Simulation summary

## monoclinic CaAsO₂Br [P2₁/m, No. 11]
r2SCAN meta-GGA results
energy of formation: -2.05 eV per atom

## Rb3LaSc2Se6 [C2/m]
r²SCAN+rVV10 results
energy of formation: -1.92 eV per atom

## Fe2Ni3Al [Cmmm]
r2SCAN meta-GGA results
energy of formation: -0.25 eV per atom

## monoclinic Ba₂AcPuO₆ [P2₁/c, No. 14]
r²SCAN+U results
energy of formation: -3.30 eV per atom

## orthorhombic PuClF₂ [Cmcm, No. 63]
r2SCAN meta-GGA results
energy of formation: -3.61 eV per atom

## rhombohedral Mg₄PtZn₂ [R3̄m, No. 166]
r2SCAN meta-GGA results
energy of formation: -0.32 eV per atom

## monoclinic AgAuSn₂ [P2₁/m, No. 11]
r2SCAN meta-GGA results
energy of formation: 0.02 eV per atom

## orthorhombic Hf₂InB₂ [Cmmm, No. 65]
r2SCAN meta-GGA results
energy of formation: -0.67 eV per atom